Computed values

With r2SCAN, we obtain for V4Mn5Si (vanadium manganese silicide) in P4/mmm, no. 123 a total magnetic moment per atom of 0.42 μB/atom.